{"formula": "rhombohedral lithium niobate", "sg": "R3c, rhombohedral", "case": "at 6 GPa", "xc": "r²SCAN", "cell length a [angstrom]": 5.048, "lattice parameter c [angstrom]": 13.71, "crystallographic density D_x [g/cm^3]": 4.866, "mean nearest-neighbour (NN) spacing [angstrom]": 1.898, "d_min(Li–first shell) [angstrom]": 1.989, "longest Li–X distance (X = first-shell neighbor) [angstrom]": 2.186, "experiment": "LiNbO3 (R3c) at ambient pressure: density 4.64 g/cm³ (298 K); LiNbO3 (trigonal, distorted ilmenite type, R3c) at ambient pressure: a = 5.147, c = 13.856 Å (single crystal)"}